Na₃SiB₃O₈ in P4̄, #81 | r2SCAN | G-modulus 69 GPa | Young's modulus 175 GPa
Cr6Ga3CN2 in P63/mcm | r2SCAN | G-modulus 104 GPa | Young's modulus 249 GPa
Rb₈Ba₆Lu₆SnTe₇O₄₂ in R3̄, #148 | r2SCAN | G-modulus 94 GPa | Young's modulus 231 GPa
CsRb₂AuPb₃Sn in Pmn2₁, #31 | r²SCAN+rVV10 | G-modulus 8 GPa | Young's modulus 21 GPa
AgSbSe in P2₁/c, #14 | r2SCAN | G-modulus 19 GPa | Young's modulus 48 GPa
manganochromite (MnCr₂O₄) | r2SCAN | G-modulus 65 GPa | Young's modulus 176 GPa
CuNi₂O₄ in P1̄, #2 | r²SCAN+U+rVV10 | G-modulus 52 GPa | Young's modulus 137 GPa
TaN in P6̄m2, #187 | r2SCAN | G-modulus 254 GPa | Young's modulus 618 GPa [observed: TaN (hexagonal): Young's modulus = 590 GPa]
ScRhIr₅SnB in Imm2, #44 | r2SCAN | G-modulus 129 GPa | Young's modulus 332 GPa
MnCu₂ in Cmme, #67 | r2SCAN | G-modulus 59 GPa | Young's modulus 153 GPa
La₂BiCoTiN₃ in P4/nmm, #129 | PBEsol | G-modulus 55 GPa | Young's modulus 141 GPa
ZnGa2SnN4 in Pc | r2SCAN | G-modulus 90 GPa | Young's modulus 231 GPa